DFT results

crystal & space group & system & theory & remark & lowest q = 0 optical phonon frequency ν_opt (minus sign if imaginary) [cm-1] \\
\hline
W2ReO9 & P-3m1 & - & PET-OMAD-S (machine-learned potential) & - & 153.5 \\
MgZn2O3 & P3m1 & +1.5% (0001) biaxial strain & DFT-PBE & - & 79.91 \\
zinc-blende InP & F-43m & -4.5% biaxial strain in the (001) plane, other dimensions held & GFN1-xTB (tight binding) & - & 387.8 \\
B1 sodium hydride & - & +2% biaxial strain parallel to (001), zero out-of-plane strain & PBE+D3(BJ) & doubtful & 515.8 \\
YAl4N5 & R-3m & - & SevenNet-0 (machine-learned potential) & - & 110.4 \\
GaBNSb & Pmn21 & - & PET-MAD-S 1.6 (machine-learned potential) & - & 98.95 \\
Na2MgSn & P63/mmc & - & MACE-MPA-0+D3(BJ) (machine-learned potential) & - & 54.57 \\
In2NP & P-4m2 & in the In2NAs lattice & PBE+D3(BJ) & - & 83.58 \\
Hg2BeSTe2 & Imm2 & - & DFT-PBEsol & - & 12.43 \\
MgZn4O5 & R-3m & - & SevenNet-l3i5 (machine-learned potential) & - & 72.21 \\
γ-gallium selenide & - & -0.75% (0001) biaxial strain & rVV10 & - & 54.50 \\
W2VN3 & Pmn2_1 & - & PET-OMat-S (machine-learned potential) & - & 100.2 \\
Cu2O & Pn-3m & +2.4% biaxial strain in the (111) plane, other dimensions held & DFT-PBE & - & 78.97 \\
CdZnAsI & R3m & - & DFT (LDA) & - & 31.80 \\
Ca2ScBiO6 & P4/mmm & - & MACE-MPA-0 (machine-learned potential) & - & -146.7 \\
NaHF2 & R-3m & -2.4% uniaxial strain along [0001] & PBE+D3(BJ) & doubtful & 160.1 \\
Sr2HfZrO6 & Fm-3m & - & DFT-PBE & - & -169.0 \\
Sc2FeBiO6 & R3 & - & MACE-MPA-0 (machine-learned potential) & - & 113.5 \\
thorium diantimonide & P4/nmm & - & DFT-r2SCAN & - & 48.22 \\
MgCu2GeTe4 & I-4 & - & PET-MAD-S 1.6 (machine-learned potential) & - & 53.76 \\
TaWMoAl & F-43m & - & EAM (force field) & - & 148.6 \\
L10 AuAg & - & -0.5% (100) biaxial strain & SevenNet-l3i5 (machine-learned potential) & - & 93.27 \\
TiMoS4 & P-6m2 & - & GFN1-xTB (tight binding) & doubtful: it relaxed to a cell whose proportions differ from the given one's by over 8% & 18.41 \\
GeSe & - & sheet, +1.5% biaxial strain in its plane & DFT-PBE & - & 68.02 \\